Simulation summary

GGA-PBEsol predicts that a Mo substitutional on Sc (MoSc) in Sc$_2$SbTe [R$\bar{3}$m] (1 in 14) has a substitution energy E$_{sub}$ of 3.80 eV.
DFT-LDA gives SrZn$_2$F$_6$ [C2/m] a lowest zone-centre optic mode frequency (negative when imaginary) of 39.00 cm-1.
MACE-MPA-0 (machine-learned potential) gives a neutral Cd self-interstitial (Cd$_\text{i}$) in SrCdSbBr [R$\bar{3}$m] (32-atom cell, from the pure elements) (remark: doubtful: it includes the strain energy of another functional's geometry) a formation energy E$_f$ of 1.26 eV.
GGA-PBEsol gives the (10$\bar{1}$0) NbMo$_2$ surface [P$\bar{3}$m1] (7.8 Å film) a N(E) within ~0.2 eV of E$_F$ of 0.907 states/eV per atom.
PBEsol+SOC gives a Sb substitutional on Sn (SbSn) in CdZnSnSe$_4$ [I$\bar{4}$] (1 in 5) (remark: doubtful: the moment doesn't fit the electron count, so bands are partly filled on this k-mesh) a total spin moment per cell of 0.745 μB, a maximum spin magnetic moment on a single atom of 0.089 μB and a maximum magnitude of the site-projected orbital moment of 0.003 μB.
r²SCAN predicts that TiAuCuIn [F$\bar{4}$3m] has a N(E) within ~0.2 eV of E$_F$ of 0.503 states/eV per atom and a mean carrier speed at the Fermi energy of 4.095 10⁵ m/s.
r²SCAN gives the (010) Pb$_4$SnS$_3$Se$_2$ surface [Cm] (8.4 Å film) a conduction band minimum below the vacuum level of 3.23 eV.
r²SCAN gives the (100) surface of TiPtNiZn [I-4m2] (5.7 Å film) a calculated band-gap energy of 0.00 eV.
PET-OMat-S (machine-learned potential) predicts that Mg$_2$Au$_3$Bi [P4/mmm] has a G$_{VRH}$ of 19.50 GPa, a Young's modulus (Voigt–Reuss–Hill average) of 54.03 GPa, a c$_{11}$ of 88.24 GPa, a c$_{12}$ of 70.57 GPa, a c$_{13}$ of 75.04 GPa and a c$_{33}$ of 94.19 GPa.
HSE gives LaPd4Sn2 [P42/mnm] a N(E) within ~0.4 eV of E$_F$ of 0.451 states/eV per atom.
MS-B86bl gives a neutral O self-interstitial (O$_\text{i}$) in TiMn$_2$O$_6$ [P$\bar{3}$1m] (27-atom cell) (remark: not the ground state) a total spin moment per cell of 18 μB and a maximum spin magnetic moment on a single atom of 2.700 μB.
r²SCAN+rVV10 gives a neutral Mo vacancy defect (VMo) (site 1 of 2) in ZrWMo$_2$S$_8$ [P3m1] (36-atom cell) (remark: doubtful: the cells may differ in a second way, such as a distortion that only some of them made, so their differences needn't come from the stated change) a N(E) within ~0.4 eV of E$_F$ of 0.169 states/eV per atom.
PET-OMAD-S (machine-learned potential) gives the (11$\bar{2}$0) LiAuH$_2$ surface [R$\bar{3}$m] (11.0 Å film) a surface energy of 0.41 J m⁻².
vdW-DF2 predicts that the (100) K$_2$CdSnS$_4$ surface [I$\bar{4}$] (7.2 Å film) has a conduction band minimum below the vacuum level of 4.20 eV.
PBEsol+SOC gives a Cr substitutional on Zr (CrZr) in rock-salt zirconium mononitride (12.5% Cr) a N(E) within ~0.4 eV of E$_F$ of 0.448 states/eV per atom, a total spin moment per cell of 1.796 μB, a maximum spin magnetic moment on a single atom of 2.048 μB and a maximum magnitude of the site-projected orbital moment of 0.029 μB.
GGA-PBEsol predicts that Hf2Bi3Sb3 [Cm] has an incompressibility of 75 GPa.